Computed values

chalcanthite (CuSO₄·5H₂O) was studied in PBE+D3, where its spin magnetic moment of Cu equals 0.69 Bohr magnetons.

Cs2CuCl4 (Pnma) was studied in HSEsol, where its spin magnetic moment of Cu equals 0.65 Bohr magnetons.

orthorhombic BiCu₃O₂(SeO₃)₂Cl (Pmmn) was studied in PBE, where its spin magnetic moment of Cu equals 0.57 Bohr magnetons.

brown phase BaNd₂CuO₅ was studied in r2SCAN+D4 (remark: 4f moments left out), where its spin magnetic moment of Cu equals 0.61 Bohr magnetons.